Crystal & System & Theory & Remark & Result \\
\hline
parallel bilayer of CdI2-type ZnCl2 with its upper layer shifted 7/12 of the cell's long diagonal from AbC CaB stacking & A/B/C lettering from the lowest plane up, upper case for anions, AbC AbC at a shift of 1/3 & r2SCAN+rVV10 & not checked against measurements & E$_{rel}$ (reference: AbC AbC stacking) 5.21 meV per unit cell; interlayer spacing d (between the facing atomic planes) 3.158 Å \\
PtSSe/SnS$_{2}$ heterobilayer (PtSSe on top, Se-Pt-S from the bottom) with the top layer slid 7/12 of the long cell diagonal from AbC CaB stacking & upper-case anion and lower-case cation sites, lettered from below, strained to a common lattice, AbC AbC located at 1/3 & r2SCAN+rVV10 & not checked against measurements & E$_{rel}$ (reference: AbC AbC stacking) 2.61 meV per unit cell; interlayer spacing d (between the facing atomic planes) 3.161 Å; potential step (top vacuum minus bottom vacuum) -742.3 mV \\
a bilayer of SnSSe (S-Sn-Se from the bottom) on PtSe2 in AbC BcA stacking & sites lettered from the bottom, anions in capitals, strained to a common lattice & HSE06-D3(BJ) on r2SCAN+rVV10 geometries & not checked against measurements; sensitive to the layer spacing, which this method didn't relax & E$_{rel}$ (reference: AbC AbC stacking) 11.76 meV per unit cell \\
a bilayer of PtSSe (Se-Pt-S from the bottom) on PtSe2 in AbC CaB stacking & sites lettered from the bottom, anions in capitals, strained to a common lattice & LDA & not checked against measurements & E$_{rel}$ (reference: AbC AbC stacking) 142.51 meV per unit cell; interlayer spacing d (between the facing atomic planes) 3.653 Å; potential step (top vacuum minus bottom vacuum) -666.5 mV \\
bilayer of BiTeI (Te-Bi-I from the bottom) in AbC CaB stacking & anion positions in capital letters, lowest atomic plane first & rev-vdW-DF2 & not checked against measurements; sensitive to the choice of valence shells & E$_{rel}$ (reference: AbC AbC stacking) 96.92 meV per unit cell; interlayer spacing d (between the facing atomic planes) 3.975 Å \\